According to HSE, O vacancy with 2 added F atoms near the amorphous SiO2/amorphous InGaZnO4 interface (6.4 Å deep in a-InGaZnO4, measured from interface 1) (remark: one site in one model; a nearby site is lower; a lower state of another sort isn't counted; a lower structure may be missing; not checked against measurements) has a F binding energy, positive when bound, referenced to 2 separate F_i 5.1 Å into a-InGaZnO4, EF at the VBM of a-InGaZnO4 of -3.32 eV, an EB (bound if positive) relative to 2 separate interstitial F atoms at 5.1 Å in a-InGaZnO4, for EF = E_midgap(a-InGaZnO4) of 1.93 eV and a binding energy (positive if bound) relative to 2 separate atoms of interstitial F 5.1 Å into the amorphous InGaZnO4, Fermi level at the CBM of amorphous InGaZnO4 of 2.74 eV.